## Y3IrSn3 in C2/m
r²SCAN results
remark: metallic, and in good metals electrons carry most of the heat
ratio of bulk modulus to shear modulus: 2.07
longitudinal elastic wave velocity (v$_l$): 4.25 km s⁻¹
transverse sound velocity: 2.30 km s⁻¹
average sound velocity: 2.57 km s⁻¹
Debye temperature: 261 K
κ$_L$,min: 0.58 W/m·K

## CLaMn$_2$Si$_2$ in P4/mmm
r²SCAN results
remark: metallic, and in good metals electrons carry most of the heat
ratio of bulk modulus to shear modulus: 1.25
longitudinal elastic wave velocity (v$_l$): 6.32 km s⁻¹
transverse sound velocity: 3.93 km s⁻¹
average sound velocity: 4.34 km s⁻¹
Debye temperature: 522 K
κ$_L$,min: 1.3 W/m·K

## Sb$_2$Ta$_3$V$_3$ in R32
r²SCAN results
remark: metallic, and in good metals electrons carry most of the heat
ratio of bulk modulus to shear modulus: 2.16
longitudinal elastic wave velocity (v$_l$): 5.12 km s⁻¹
transverse sound velocity: 2.74 km s⁻¹
average sound velocity: 3.06 km s⁻¹
Debye temperature: 357 K
κ$_L$,min: 0.91 W/m·K

## AsCNTi$_3$ in P$\bar{3}$m1
r²SCAN results
remark: metallic, and in good metals electrons carry most of the heat
ratio of bulk modulus to shear modulus: 1.55
longitudinal elastic wave velocity (v$_l$): 8.29 km s⁻¹
transverse sound velocity: 4.89 km s⁻¹
average sound velocity: 5.42 km s⁻¹
Debye temperature: 706 K
κ$_L$,min: 1.9 W/m·K

## AuS in C2/m
r²SCAN+rVV10 results
ratio of bulk modulus to shear modulus: 2.32
longitudinal elastic wave velocity (v$_l$): 2.57 km s⁻¹
transverse sound velocity: 1.35 km s⁻¹
average sound velocity: 1.51 km s⁻¹
Debye temperature: 162 K
κ$_L$,min: 0.38 W/m·K

## Ca$_2$GaRh$_3$ in R$\bar{3}$m
r²SCAN results
remark: metallic, and in good metals electrons carry most of the heat
ratio of bulk modulus to shear modulus: 2.46
longitudinal elastic wave velocity (v$_l$): 5.05 km s⁻¹
transverse sound velocity: 2.59 km s⁻¹
average sound velocity: 2.90 km s⁻¹
Debye temperature: 332 K
κ$_L$,min: 0.84 W/m·K

## CaScAgSn in F-43m
r²SCAN results
remark: metallic, and in good metals electrons carry most of the heat
ratio of bulk modulus to shear modulus: 2.05
longitudinal elastic wave velocity (v$_l$): 4.29 km s⁻¹
transverse sound velocity: 2.34 km s⁻¹
average sound velocity: 2.61 km s⁻¹
Debye temperature: 271 K
κ$_L$,min: 0.61 W/m·K

## Pr$_5$Sn$_3$ in I4/mcm
r²SCAN results
remark: metallic, and in good metals electrons carry most of the heat
ratio of bulk modulus to shear modulus: 2.40
longitudinal elastic wave velocity (v$_l$): 3.41 km s⁻¹
transverse sound velocity: 1.77 km s⁻¹
average sound velocity: 1.98 km s⁻¹
Debye temperature: 186 K
κ$_L$,min: 0.38 W/m·K